Computed values

Q: What does transition-state theory on ωB97M-V//r²SCAN+rVV10 give for the reaction Ru(dmbd)(CO)3 → Ru(dmbd)(CO)2* + CO (Ru(dmbd)(CO)3 = tricarbonyl(2,3-dimethylbutadiene)ruthenium) on NH2/NH-terminated amorphous Si3N4 (4.3 NH2/nm², 4.3 NH/nm²) (1.16 nm² surface unit cell, gas-phase pressure of 10 Pa) (remark: r2SCAN+rVV10 missed its lab check on sticking probabilities; its edge-sharing tetrahedra may be unusually reactive; one patch of a glass that a learned potential made; the slab has a lower form)?
A: The log10 of the site-normalized net reaction rate in s⁻¹ at 150 °C, with competing channels neglected is -15.7, the log10 of the site-normalized net reaction rate in s⁻¹ at 250 °C, with competing channels neglected is -12.8, the log10 of the site-normalized net reaction rate in s⁻¹ at 350 °C, with competing channels neglected is -10.8 and the log10 of the site-normalized net reaction rate in s⁻¹ at 450 °C, with competing channels neglected is -9.3.

Task: estimate the transition-state theory on rev-vdW-DF2//r²SCAN+rVV10 result for the reaction Ru(CO)3(dmbd·H)* + H2 → Ru(CO)2(dmbd·H)(H2)* + CO on methylated amorphous SiO2 (a model of SiOCH), with 2.8 Si-CH3 and 1.4 OH per nm², carrying the product of O-H* + Ru(dmbd)(CO)3 → O-Ru(CO)3(dmbd·H)* (1.45 nm² surface unit cell, gas-phase pressure of 10 Pa) (remark: not checked against measurements; one patch of a glass that a learned potential made; the ligand could probably leave far faster unaided; the saddle may be that of another motion; the slab may have a lower form; with estimated vibrations).
Answer: log10 of the site-normalized net reaction rate in s⁻¹ at 150 °C, with competing channels neglected -13.3, log10 of the site-normalized net reaction rate in s⁻¹ at 250 °C, with competing channels neglected -10.0, log10 of the site-normalized net reaction rate in s⁻¹ at 350 °C, with competing channels neglected -7.8 and log10 of the site-normalized net reaction rate in s⁻¹ at 450 °C, with competing channels neglected -6.2